| compound | space group | system | functional | surface energy per unit area [J/m2] |
|---|---|---|---|---|
| In2BAs3 | Imm2 | (100) surface, 9.8 Å film | DFT (PBEsol) | 0.41 |